{"compound": "CsBaNb22Bi4", "space_group": "P4mm", "method": "r²SCAN+rVV10", "density [g/cm^3]": 7.80, "E_compound − E_competing phases [meV atom⁻¹]": 79, "crystal binding energy relative to isolated atoms [eV atom⁻¹]": 5.85, "density of states at the Fermi level [per eV per atom]": 0.98}
{"compound": "TlIn2F7", "space_group": "C2/m", "method": "r²SCAN+rVV10", "density [g/cm^3]": 6.39, "E_compound − E_competing phases [meV atom⁻¹]": -8, "crystal binding energy relative to isolated atoms [eV atom⁻¹]": 4.08}
{"compound": "ZnBeS2", "space_group": "Pmn21", "method": "r²SCAN with spin-orbit coupling", "VB-edge spin splitting Δ_v from r2SCAN [meV]": 0.000, "linear spin-splitting coefficient at the valence band maximum (r2SCAN) [eV Å]": 0.02, "Rashba contribution to the spin texture at the valence band edge (r2SCAN) [%]": 0.00, "r2SCAN spin splitting at the conduction band minimum [meV]": 0.000, "coefficient of the k-linear term in the conduction-band-edge spin splitting calculated with r2SCAN [eV Å]": 0.03}
{"compound": "SrLaCdNbO6", "space_group": "P21", "method": "HSE06 hybrid DFT", "cell volume per atom [Å³/atom]": 13.9}
{"compound": "ordered Ga0.5Al0.5N", "space_group": "Pmc21", "method": "r²SCAN+rVV10", "magnetic moment [Bohr magnetons per atom]": 0.00}
{"compound": "double perovskite Eu2HoTaO6(111) surface", "method": "r2SCAN meta-GGA", "surface energy γ [J/m²]": 1.29}
{"compound": "CaMgGaTaO6", "space_group": "Pc", "system": "(010) surface, against: SiC", "method": "band alignment (HSE06, as a correction to r²SCAN)", "remark": "about 1.4 eV more on a face of like energy", "HSE06 conduction band offset relative to cubic SiC [eV]": 1.35}
{"compound": "Ti30Si6Sb18O", "space_group": "P-62m", "system": "non-spin-polarized", "method": "r2SCAN meta-GGA", "calculated E_g [eV]": 0.00}
{"compound": "NiRhBi4", "space_group": "P21/c", "method": "r²SCAN+rVV10", "density [g/cm^3]": 11.45, "E_compound − E_competing phases [meV atom⁻¹]": 17, "crystal binding energy relative to isolated atoms [eV atom⁻¹]": 3.59, "density of states at the Fermi level [per eV per atom]": 0.38}
{"compound": "ScCo8Ru8InAl14", "space_group": "P-4m2", "method": "r2SCAN meta-GGA", "magnetic moment [Bohr magnetons per atom]": 0.00}
{"compound": "Pd4CuAg", "space_group": "P-3m1", "system": "(01-11) surface", "method": "r2SCAN meta-GGA", "E_vac − E_F [eV]": 4.90}
{"compound": "TiVAl2(111) surface", "space_group": "I4/mmm", "method": "r2SCAN meta-GGA", "E_vac − E_F [eV]": 4.09}
{"compound": "Ba3Hf5O13", "space_group": "Pmma", "method": "r2SCAN meta-GGA", "density [g/cm^3]": 8.36, "crystal binding energy relative to isolated atoms [eV atom⁻¹]": 7.21}
{"compound": "RbY21Co14Si14Cl14", "space_group": "P-3", "method": "r²SCAN+rVV10", "magnetic moment [Bohr magnetons per atom]": 0.00}
{"compound": "Li2TlCa4InO8", "space_group": "I4mm", "method": "r²SCAN+rVV10", "magnetic moment [Bohr magnetons per atom]": 0.00}
{"compound": "Sr3Ag5", "space_group": "R-3m", "method": "r²SCAN+rVV10", "density [g/cm^3]": 5.85, "E_compound − E_competing phases [meV atom⁻¹]": 38, "crystal binding energy relative to isolated atoms [eV atom⁻¹]": 2.93, "density of states at the Fermi level [per eV per atom]": 0.39}